Compound  Space group  Case  Method  Remark  Formation energy [eV atom⁻¹]  observed
Ge4 S2 Sn1 Te3  I4mm, No. 107  -  r2SCAN  -  -0.04  -
CrTiBr5  Immm  -  r2SCAN+rVV10  doubtful: it includes the strain energy of another functional's geometry  -1.23  -
calcium chromium fluoride CaCrF₆  R3̄, No. 148  -  HSE06  doubtful: it relaxed to a cell whose proportions differ from the given one's by over 8%  -3.20  -
yttrium scandium indium phosphide Y₂ScInP₄  I4̄m2, No. 119  -  GAM  doubtful: it includes the strain energy of another functional's geometry  -0.56  -
Ba-Zn-Ga compound BaZnGa₂  Cmcm, No. 63  -  r2SCAN+SOC  -  -0.42  -
Bi2 S1 Se2  R3m, No. 160  -  r2SCAN+rVV10  -  -0.45  -
C7 Si9  P3m1, No. 156  -  TM  doubtful: it includes the strain energy of another functional's geometry  0.39  -
O6 Sb1 Sr1 V1  P1̄, No. 2  P1̄ ordering, 67% unlike pairs  PBEsol  -  -2.24  -
potassium azide  R3̄m, No. 166  -  MACE-MPA-0 (machine-learned potential)  -  -0.23  KN3 (I4/mcm): formation enthalpy = -0.33 kcal/mol
hafnium titanium vanadium nitride HfTi₂VN₄  Cm, No. 8  -  r2SCAN  -  -1.74  -
Fe3Cu2  P-3m1  -  LDA  doubtful: it includes the strain energy of another functional's geometry  0.60  -
TaWN  P4/nmm  -  OFR2  -  -0.86  -
Sc2LiAgS4  Ima2  -  HSE06  -  -1.62  -
GeSiO4  C2  -  PBEsol  -  -2.27  -
Be3Zn3S4Te2  P3m1  -  PET-OMat-S (machine-learned potential)  -  -0.68  -
Ge2 S1 Se2 Sn1  Imm2, No. 44  -  MACE-MPA-0 (machine-learned potential)  -  -0.27  -
ZrTaSi3C5  Cm  -  PBEsol  -  0.00  -
Re2Se3Te  P-6m2  -  rev-vdW-DF2  -  0.01  -
Cd10 S1 Se1 Te8  C2/m, No. 12  -  PBEsol  -  -0.28  -
Sr-Au-Zn compound Sr₂AuZn  P2₁/m, No. 11  -  r2SCAN-L  doubtful: it includes the strain energy of another functional's geometry  -0.51  -
C16Cl8N2  P-1  -  r2SCAN+D3(BJ)  -  0.07  -
Sn3Se4  Pbam  -  r2SCAN  doubtful: it includes the strain energy of another functional's geometry  -0.40  -
Ge1 P2 Zr6  P6̄2m, No. 189  -  BEEF-vdW  doubtful: it includes the strain energy of another functional's geometry  -0.91  -
V-Ir compound VIr  Pm3̄m, No. 221  -  RPA@PBEsol  doubtful: it includes the strain energy of another functional's geometry  -0.28  -